Relaxed structures from a DFT study of Zn on Al's site at the Al core of the 30° Shockley partial in AlSb (F-43m)

They can include metastable forms and reference structures, such as a clean host or a free molecule. Learned potentials proposed many of the starting structures, and made any amorphous part.

The defect in the dipole's cell (Al287Sb288Zn, charge -1), relaxed in r2SCAN:
576
Lattice="23.3494 -21.4254 1.0394 22.1577 21.4254 -0.9375 0 0 17.4789" pbc="T T T"
Sb 13.611 10.254 -0.399
Al 16.155 11.134 -0.26
Al 31.294 11.136 -0.33
Sb 18.731 6.685 -0.21
Sb 26.312 6.666 -0.177
Al 28.83 7.548 -0.239
Al 21.262 7.564 -0.175
Sb 21.23 10.238 -0.19
Sb 28.791 10.222 -0.241
Al 23.756 11.122 -0.185
Sb 16.183 13.813 -0.233
Al 18.722 14.702 -0.156
Al 26.273 14.687 -0.18
Sb 23.873 3.105 -0.09
Al 18.803 4.013 -0.138
Al 26.391 3.991 -0.118
Sb 23.755 13.798 -0.147
Sb 18.79 17.377 -0.066
Sb 26.298 17.364 -0.097
Al 24.003 0.433 0.041
Al 16.573 0.458 0.048
Al 21.328 18.283 -0.037
Sb 14.118 -0.487 0.137
Al 14.141 -3.17 0.3
Al 29.27 -3.115 0.25
Sb 31.911 -7.557 0.422
Sb 34.458 -3.905 0.41
Al 11.684 -6.87 0.5
Al 34.444 -6.602 0.524
Sb 11.711 -4.239 0.508
Sb 9.134 -7.632 0.642
Al 6.642 -3.15 0.772
Al 37.018 -3.059 0.905
Sb 6.698 -0.456 0.932
Al 4.249 0.487 1.044
Sb 44.906 -0.462 1.167
Al 42.404 0.445 1.227
Sb 37.192 -0.399 1.35
Sb 4.608 3.144 1.319
Al 7.175 4.015 1.394
Sb 7.237 6.694 1.495
Al 37.575 4.065 1.605
Sb 37.616 6.733 1.651
Al 9.788 7.553 1.702
Sb 12.44 3.076 1.827
Sb 35.063 3.26 1.798
Al 32.586 7.619 1.805
Sb 32.565 10.282 1.834
Al 12.344 11.179 1.762
Sb 14.911 6.685 1.869
Sb 30.095 6.674 1.94
Sb 17.431 10.247 1.937
Sb 10.438 -0.669 1.997
Al 14.969 4.008 1.953
Al 30.168 3.994 1.996
Sb 22.528 6.671 2.018
Al 17.449 7.57 1.961
Al 25.051 7.554 2.007
Sb 25.013 10.228 1.996
Al 19.965 11.131 1.993
Al 27.533 11.111 1.952
Sb 19.979 13.807 2.032
Sb 27.521 13.784 1.987
Al 22.506 14.698 2.05
Sb 32.732 -0.451 2.116
Sb 20.077 3.115 2.07
Sb 27.656 3.106 2.072
Al 22.602 3.998 2.083
Sb 22.561 17.374 2.141
Al 25.083 18.281 2.117
Sb 25.299 -0.459 2.224
Al 20.238 0.446 2.245
Al 27.812 0.432 2.184
Sb 17.73 -0.449 2.293
Al 12.821 0.45 2.254
Sb 20.399 -18.299 2.392
Al 22.915 -17.392 2.357
Sb 22.989 -14.715 2.441
Al 22.988 -6.689 2.45
Sb 22.927 -4.015 2.377
Al 17.877 -3.122 2.405
Al 25.45 -3.129 2.382
Al 17.966 -13.811 2.503
Al 25.516 -13.823 2.452
Sb 17.974 -11.138 2.533
Sb 25.545 -11.146 2.483
Al 20.489 -10.251 2.484
Al 28.077 -10.257 2.531
Sb 20.468 -7.577 2.467
Sb 28.071 -7.58 2.501
Sb 15.376 -4.031 2.5
Sb 30.565 -4.007 2.48
Al 33.095 -3.07 2.53
Al 15.418 -6.708 2.551
Al 30.605 -6.682 2.581
Al 10.399 -3.284 2.62
Al 35.051 0.719 2.607
Sb 33.165 -11.176 2.691
Al 12.934 -10.292 2.675
Sb 12.919 -7.627 2.711
Sb 35.715 -7.552 2.741
Al 7.873 -6.757 2.841
Sb 7.885 -4.091 2.905
Al 38.265 -6.695 2.98
Al 8.163 0.459 3.001
Sb 38.322 -4.017 3.066
Al 40.885 -3.141 3.167
Sb 3.086 -0.461 3.238
Al 0.592 0.457 3.3
Sb 41.152 -0.472 3.392
Al 38.648 0.396 3.488
Sb 8.501 3.085 3.563
Sb 38.799 3.099 3.746
Al 11.078 3.915 3.944
Sb 11.074 6.619 3.917
Al 36.365 7.602 3.858
Al 33.873 4.173 4.001
Sb 33.826 6.815 3.996
Al 13.61 7.558 4.03
Sb 13.612 10.252 3.973
Al 31.307 11.14 4.037
Al 28.836 7.562 4.128
Sb 28.797 10.236 4.127
Al 16.152 11.141 4.11
Sb 16.173 13.823 4.14
Sb 16.256 3.115 4.18
Sb 31.427 3.104 4.177
Al 18.793 4.002 4.237
Al 26.391 3.995 4.25
Sb 18.725 6.676 4.161
Sb 26.319 6.67 4.19
Al 21.257 7.56 4.197
Sb 21.231 10.236 4.18
Al 23.758 11.124 4.185
Sb 23.767 13.802 4.222
Al 18.713 14.702 4.219
Al 26.288 14.695 4.189
Al 31.526 0.407 4.332
Sb 23.876 3.108 4.277
Sb 18.771 17.377 4.317
Sb 26.342 17.376 4.27
Al 21.307 18.282 4.338
Sb 21.533 -0.454 4.419
Sb 29.02 -0.459 4.416
Al 24.038 0.437 4.399
Al 16.408 0.451 4.446
Sb 24.165 -18.289 4.537
Al 19.141 -17.404 4.594
Al 26.699 -17.384 4.552
Sb 26.779 -14.708 4.641
Al 21.726 -13.825 4.634
Sb 24.257 -7.58 4.644
Sb 19.148 -4.019 4.586
Sb 26.731 -4.022 4.59
Al 21.659 -3.125 4.553
Al 29.259 -3.121 4.632
Sb 13.879 -0.468 4.564
Sb 19.21 -14.722 4.672
Al 29.318 -13.82 4.71
Sb 21.747 -11.146 4.666
Sb 29.358 -11.138 4.729
Al 16.716 -10.259 4.73
Al 24.271 -10.255 4.664
Sb 16.695 -7.587 4.72
Al 19.206 -6.692 4.653
Al 26.787 -6.695 4.672
Al 14.098 -3.139 4.674
Sb 14.212 -11.165 4.827
Al 31.899 -10.246 4.85
Sb 31.916 -7.553 4.792
Sb 34.483 -3.903 4.782
Al 11.624 -6.697 4.878
Al 34.453 -6.606 4.891
Sb 11.59 -3.998 4.893
Sb 9.128 -7.616 5.012
Al 6.709 -3.156 5.137
Sb 6.979 -0.472 5.242
Al 35.116 0.719 5.225
Al 37.068 -3.095 5.258
Al 4.449 0.455 5.376
Sb 44.823 -0.461 5.558
Al 42.322 0.448 5.633
Sb 37.435 -0.471 5.708
Sb 4.639 3.129 5.679
Al 7.194 4.006 5.744
Sb 7.248 6.688 5.853
Al 37.606 4.074 5.956
Sb 37.626 6.738 6.025
Sb 35.114 3.234 6.134
Al 9.795 7.554 6.065
Al 12.344 11.181 6.131
Sb 12.399 3.05 6.219
Sb 14.899 6.667 6.244
Al 32.58 7.626 6.208
Sb 32.563 10.286 6.214
Al 14.946 3.983 6.332
Al 30.155 4.001 6.346
Sb 30.088 6.679 6.309
Al 17.44 7.56 6.331
Sb 17.427 10.239 6.303
Al 27.532 11.106 6.324
Sb 20.084 3.115 6.437
Sb 27.646 3.106 6.442
Sb 22.53 6.671 6.387
Al 25.053 7.552 6.376
Sb 25.012 10.226 6.366
Al 19.962 11.125 6.361
Sb 19.981 13.802 6.397
Sb 27.515 13.778 6.364
Al 22.509 14.697 6.414
Sb 32.965 -0.389 6.478
Al 22.607 3.998 6.453
Sb 22.568 17.374 6.499
Al 25.09 18.286 6.471
Sb 17.76 -0.455 6.595
Sb 25.268 -0.462 6.613
Al 20.26 0.446 6.579
Al 27.771 0.433 6.587
Al 22.904 -17.39 6.731
Sb 20.383 -18.297 6.768
Sb 22.984 -14.713 6.812
Al 25.51 -13.814 6.824
Sb 20.466 -7.576 6.843
Al 22.986 -6.69 6.824
Sb 15.378 -4.038 6.841
Sb 22.924 -4.017 6.753
Sb 30.592 -3.984 6.847
Al 17.878 -3.127 6.759
Al 25.446 -3.131 6.757
Al 12.665 0.431 6.806
Al 17.974 -13.807 6.873
Sb 17.975 -11.135 6.908
Sb 25.546 -11.137 6.853
Al 20.491 -10.25 6.857
Al 28.08 -10.248 6.903
Sb 28.082 -7.569 6.871
Al 15.424 -6.713 6.905
Al 33.128 -3.037 6.896
Al 12.934 -10.297 7.01
Sb 12.923 -7.633 7.005
Al 30.619 -6.666 6.951
Sb 33.167 -11.176 7.059
Sb 35.711 -7.55 7.116
Al 7.867 -6.767 7.222
Al 10.373 -3.279 7.195
Sb 7.863 -4.106 7.313
Al 38.259 -6.69 7.362
Sb 38.305 -4.012 7.468
Sb 3.128 -0.453 7.528
Al 40.865 -3.131 7.552
Al 0.628 0.459 7.614
Al 8.004 0.488 7.558
Sb 10.37 -0.661 7.811
Sb 41.064 -0.456 7.815
Al 38.553 0.467 7.964
Sb 8.463 3.116 7.954
Sb 38.784 3.145 8.137
Al 36.361 7.609 8.23
Al 11.055 3.931 8.326
Sb 11.065 6.629 8.29
Sb 13.611 10.254 8.342
Al 33.875 4.053 8.357
Sb 33.85 6.728 8.353
Al 13.605 7.561 8.4
Al 31.294 11.136 8.411
Sb 16.277 3.115 8.546
Sb 31.395 3.13 8.538
Sb 18.731 6.685 8.53
Al 28.83 7.547 8.506
Sb 28.791 10.222 8.499
Al 16.155 11.135 8.478
Sb 16.182 13.814 8.506
Al 31.613 0.464 8.63
Al 18.803 4.013 8.602
Al 26.392 3.992 8.627
Sb 26.312 6.666 8.563
Al 21.262 7.564 8.565
Sb 21.23 10.238 8.55
Al 23.756 11.122 8.556
Sb 23.754 13.798 8.594
Al 18.721 14.702 8.584
Al 26.272 14.688 8.56
Sb 26.298 17.364 8.644
Sb 29.097 -0.448 8.749
Sb 23.874 3.105 8.651
Sb 18.789 17.377 8.677
Al 21.326 18.284 8.702
Sb 21.49 -0.452 8.8
Al 24.004 0.432 8.784
Al 16.573 0.458 8.788
Sb 24.173 -18.289 8.897
Al 26.708 -17.387 8.908
Al 21.646 -3.124 8.924
Sb 14.118 -0.487 8.876
Al 19.14 -17.398 8.975
Sb 19.209 -14.717 9.047
Sb 26.783 -14.71 9.001
Al 21.726 -13.823 9.007
Sb 21.752 -11.145 9.037
Al 24.275 -10.253 9.036
Sb 24.264 -7.577 9.013
Al 19.193 -6.689 9.025
Al 26.793 -6.687 9.041
Sb 19.131 -4.014 8.958
Sb 26.743 -4.013 8.957
Al 14.141 -3.17 9.04
Al 29.274 -3.114 8.998
Al 29.324 -13.831 9.072
Sb 29.359 -11.147 9.097
Al 16.704 -10.258 9.101
Sb 16.678 -7.583 9.093
Sb 14.189 -11.142 9.197
Al 31.898 -10.249 9.218
Sb 31.912 -7.556 9.164
Al 11.684 -6.87 9.24
Sb 11.711 -4.239 9.248
Sb 34.468 -3.904 9.162
Al 34.445 -6.603 9.266
Sb 9.134 -7.632 9.382
Al 6.642 -3.149 9.512
Al 37.031 -3.049 9.651
Sb 6.698 -0.456 9.672
Al 4.248 0.487 9.784
Sb 44.904 -0.462 9.902
Al 42.402 0.445 9.97
Sb 37.187 -0.394 10.093
Sb 4.608 3.144 10.059
Al 7.175 4.015 10.134
Sb 7.237 6.694 10.235
Al 37.568 4.066 10.362
Sb 37.616 6.733 10.397
Al 9.788 7.554 10.442
Al 32.59 7.613 10.549
Al 12.343 11.181 10.502
Sb 12.44 3.076 10.566
Sb 35.067 3.243 10.55
Sb 14.911 6.685 10.609
Sb 32.566 10.276 10.571
Sb 10.437 -0.669 10.737
Al 14.969 4.008 10.693
Sb 30.097 6.67 10.68
Al 17.449 7.572 10.701
Al 25.051 7.554 10.749
Sb 17.429 10.248 10.677
Sb 25.014 10.228 10.736
Al 19.964 11.132 10.733
Al 27.533 11.111 10.692
Sb 27.521 13.784 10.727
Sb 20.078 3.115 10.81
Sb 27.66 3.104 10.813
Al 22.602 3.998 10.823
Al 30.173 3.99 10.757
Sb 22.528 6.671 10.758
Sb 19.977 13.808 10.772
Al 22.504 14.699 10.789
Sb 32.75 -0.447 10.865
Al 27.825 0.43 10.933
Sb 22.558 17.375 10.881
Al 25.081 18.282 10.856
Sb 25.308 -0.458 10.963
Sb 17.731 -0.449 11.033
Al 12.821 0.449 10.993
Al 20.239 0.446 10.985
Sb 20.396 -18.298 11.136
Al 22.913 -17.392 11.097
Sb 22.929 -4.014 11.116
Al 17.877 -3.123 11.144
Al 25.452 -3.128 11.123
Sb 22.989 -14.715 11.181
Al 17.965 -13.81 11.246
Al 25.515 -13.823 11.191
Sb 25.544 -11.146 11.222
Al 20.489 -10.25 11.224
Sb 20.469 -7.576 11.206
Sb 28.072 -7.58 11.241
Al 22.989 -6.688 11.189
Sb 15.376 -4.032 11.239
Sb 30.568 -4.006 11.223
Sb 17.974 -11.137 11.273
Al 28.076 -10.257 11.271
Al 15.419 -6.708 11.29
Al 30.605 -6.68 11.324
Al 33.097 -3.063 11.28
Sb 33.165 -11.176 11.43
Al 12.934 -10.293 11.415
Sb 12.92 -7.628 11.45
Al 10.399 -3.284 11.359
Al 35.066 0.713 11.426
Sb 35.713 -7.549 11.485
Al 7.873 -6.757 11.581
Sb 7.885 -4.092 11.645
Al 38.264 -6.693 11.719
Al 8.163 0.459 11.741
Sb 38.321 -4.02 11.811
Al 40.88 -3.137 11.908
Sb 3.081 -0.46 11.976
Al 0.587 0.457 12.039
Sb 41.15 -0.47 12.129
Al 38.64 0.385 12.251
Sb 8.501 3.085 12.302
Sb 38.789 3.094 12.499
Al 36.362 7.603 12.603
Al 11.078 3.915 12.683
Sb 11.074 6.619 12.657
Sb 33.829 6.805 12.736
Sb 13.611 10.253 12.712
Al 33.895 4.158 12.773
Al 13.609 7.559 12.77
Al 31.31 11.136 12.776
Sb 16.256 3.115 12.919
Sb 31.442 3.094 12.922
Sb 18.725 6.677 12.901
Sb 26.322 6.669 12.93
Al 21.257 7.561 12.936
Al 28.839 7.56 12.87
Sb 21.231 10.237 12.919
Sb 28.798 10.235 12.866
Al 16.151 11.143 12.85
Al 23.758 11.125 12.925
Sb 16.17 13.825 12.881
Al 26.287 14.695 12.929
Sb 23.878 3.108 13.016
Al 18.793 4.002 12.976
Al 26.394 3.993 12.991
Sb 23.766 13.803 12.961
Al 18.71 14.704 12.959
Sb 26.341 17.376 13.009
Al 24.043 0.437 13.137
Al 31.571 0.394 13.112
Sb 18.767 17.379 13.057
Al 21.302 18.283 13.078
Sb 21.537 -0.453 13.157
Sb 29.045 -0.454 13.157
Al 16.408 0.451 13.185
Sb 24.163 -18.29 13.276
Al 19.126 -17.406 13.337
Al 26.697 -17.385 13.291
Sb 19.149 -4.018 13.325
Sb 26.732 -4.021 13.329
Al 21.66 -3.125 13.292
Sb 13.879 -0.469 13.303
Sb 19.209 -14.723 13.413
Sb 26.778 -14.708 13.38
Al 21.724 -13.825 13.374
Al 29.317 -13.821 13.449
Sb 21.747 -11.146 13.406
Al 24.27 -10.256 13.403
Sb 24.256 -7.58 13.383
Al 19.207 -6.691 13.393
Al 26.786 -6.694 13.411
Al 14.098 -3.139 13.414
Al 29.259 -3.116 13.374
Sb 29.358 -11.139 13.469
Al 16.717 -10.257 13.47
Sb 16.696 -7.586 13.459
Sb 31.916 -7.553 13.532
Sb 34.485 -3.892 13.529
Sb 14.213 -11.163 13.567
Al 31.899 -10.244 13.589
Al 11.625 -6.698 13.617
Al 34.448 -6.59 13.631
Sb 11.59 -3.999 13.632
Sb 9.129 -7.619 13.75
Al 6.708 -3.156 13.876
Zn 35.127 0.708 13.909
Al 37.076 -3.068 14.001
Sb 6.977 -0.472 13.981
Al 4.446 0.455 14.115
Sb 44.819 -0.461 14.299
Sb 37.402 -0.465 14.437
Al 42.316 0.445 14.374
Sb 4.638 3.129 14.418
Al 7.193 4.006 14.483
Sb 7.248 6.688 14.592
Al 37.564 4.074 14.699
Sb 37.627 6.739 14.765
Al 9.794 7.554 14.804
Sb 35.113 3.171 14.878
Al 32.585 7.623 14.945
Al 12.343 11.184 14.87
Sb 12.399 3.05 14.959
Sb 14.899 6.667 14.983
Sb 30.092 6.676 15.048
Sb 17.426 10.24 15.043
Sb 32.564 10.284 14.954
Al 14.946 3.983 15.072
Al 30.163 3.995 15.082
Sb 22.531 6.671 15.126
Al 17.44 7.561 15.07
Al 25.054 7.552 15.114
Sb 25.013 10.226 15.105
Al 19.962 11.126 15.101
Al 27.532 11.106 15.062
Sb 19.98 13.803 15.136
Sb 27.515 13.778 15.102
Sb 33.028 -0.369 15.24
Sb 20.084 3.115 15.176
Sb 27.651 3.105 15.182
Al 22.607 3.998 15.191
Al 22.508 14.698 15.153
Sb 22.567 17.375 15.238
Al 25.089 18.286 15.21
Sb 17.761 -0.455 15.334
Al 20.262 0.446 15.317
Al 27.778 0.429 15.32
Sb 25.273 -0.462 15.352
Sb 20.379 -18.299 15.506
Al 22.899 -17.392 15.47
Sb 22.924 -4.016 15.492
Al 17.879 -3.127 15.498
Al 25.446 -3.131 15.495
Al 12.665 0.431 15.545
Sb 22.982 -14.715 15.552
Al 17.971 -13.805 15.612
Al 25.507 -13.816 15.563
Sb 17.977 -11.132 15.648
Sb 25.543 -11.14 15.592
Al 28.077 -10.251 15.642
Al 20.491 -10.248 15.597
Sb 20.467 -7.574 15.582
Sb 28.078 -7.574 15.61
Al 15.424 -6.712 15.645
Al 22.987 -6.689 15.563
Sb 15.379 -4.038 15.58
Sb 30.588 -3.992 15.584
Al 33.108 -3.003 15.627
Al 12.934 -10.296 15.75
Sb 12.923 -7.632 15.745
Al 30.612 -6.668 15.689
Sb 33.167 -11.176 15.797
Sb 35.709 -7.547 15.852
Al 10.373 -3.28 15.934
Al 7.867 -6.768 15.96
Al 38.256 -6.687 16.105
Sb 7.863 -4.106 16.052
Sb 38.302 -4.011 16.206
Al 40.859 -3.127 16.292
Sb 3.126 -0.453 16.268
Al 8.003 0.488 16.297
Al 0.625 0.458 16.353
Sb 10.37 -0.662 16.55
Sb 41.061 -0.455 16.561
Al 38.54 0.456 16.66
Sb 8.462 3.116 16.693
Sb 38.779 3.137 16.864
Sb 11.065 6.63 17.03
Al 36.357 7.611 16.963
Al 11.055 3.931 17.065
Al 33.883 4.055 17.051
Sb 33.848 6.73 17.098
Al 13.605 7.561 17.139
Al 31.61 0.449 17.326
Sb 16.277 3.115 17.285
Sb 31.403 3.123 17.275
Sb 21.489 -0.452 17.539
Sb 29.092 -0.45 17.492
Sb 24.173 -18.29 17.635
Al 26.707 -17.387 17.647
Al 19.132 -17.401 17.712
Sb 26.783 -14.711 17.74
Al 21.724 -13.824 17.746
Sb 19.132 -4.014 17.698
Sb 26.739 -4.015 17.697
Al 21.646 -3.124 17.663
Sb 19.209 -14.72 17.784
Al 29.324 -13.832 17.812
Sb 21.751 -11.146 17.776
Sb 29.359 -11.147 17.836
Al 16.704 -10.256 17.84
Al 24.274 -10.254 17.775
Sb 16.679 -7.582 17.833
Sb 24.262 -7.578 17.753
Al 19.193 -6.689 17.765
Al 26.791 -6.69 17.779
Sb 14.189 -11.14 17.937
Al 31.898 -10.25 17.957
